Computed values

Compound & Symmetry & System & Theory & Remark & Result \\
\hline
Fe5Pt4Ni & P4/mmm & -0.75% uniaxial strain along [001] & PET-OMat-S (machine-learned potential) & - & average volume per atom 12.9 Å³ per atom \\
Ni3AgCu2Al2 & R3m, no. 160 & - & DFT-HSE06 & doubtful: it includes the strain energy of another functional's geometry & formation energy from the elements -0.18 eV atom⁻¹ \\
CaLiSeF & P4/nmm & - & DFT-HSE06 & - & average volume per atom 17.1 Å³ per atom \\
Hg3Zn3Se4Te2 & Cm & - & SG4 & - & formation energy from the elements -0.31 eV atom⁻¹ \\